Calculated properties

r2SCAN+rVV10 gives an unsupported 4-cation-layer (011) slab cleaved from ferroelectric o-HfO2 (Pca21) (polar axis c, bare) (remark: not checked against measurements; it may have no barrier to the lower form; only metastable) a mean cation–anion bond length in cation layer 1 (numbered from the positively polarized face) of 2.037 Å, a mean cation–anion bond length in cation layer 2 (numbered from the positively polarized face) of 2.109 Å, a mean cation–anion bond length in cation layer 3 (numbered from the positively polarized face) of 2.124 Å and a mean cation–anion bond length in cation layer 4 (numbered from the positively polarized face) of 2.075 Å.